Calculations on H3PO4 attack on cluster-modeled low-k organosilicate (Si(CH3)(OH)2-OSiH3) in water with Si-O bond rupture (no further explicit waters, etchant at 1 mol/L, direct path with no adduct) with ωB97M-V/SMD//B3LYP-D4 (remark: this method missed its lab check) yield an in vacuo electronic energy contribution to the free energy of activation at 25 °C of -4.5 kJ/mol, a contribution of implicit solvation to the free energy of activation at 25 °C of 41.3 kJ/mol, a ΔZPE‡ at 25 °C of 8.8 kJ/mol, a thermal contribution to the activation enthalpy (excluding zero-point energy) at 25 °C of -2.3 kJ/mol and an entropy correction (-TΔS) to the Gibbs activation energy at 25 °C of 55.6 kJ/mol.
With r2SCAN-D4/SMD//B3LYP-D4, we obtain for the reaction of H3PO4 with the Si(OH)2O(SiH2O) ring (a cluster representing strained SiO2) in water that breaks the Si–O bond of Si(OH)2-O (3 further explicit waters, etchant at 1 mol/L, associative path) (remark: this method missed its lab check) a free energy of activation ΔG_act (25 °C, max. rise from reactants or any prior minimum) of 17.2 kJ/mol and a log10 of the Eyring rate constant per bond (s⁻¹) at 25 °C and 1 M etchant of 9.8.